Simulation summary

C2H6Zn (P21/c) was studied in HSE06+D3 (remark: without LO-TO splitting), where its ω_max(Γ) equals 3123 cm-1.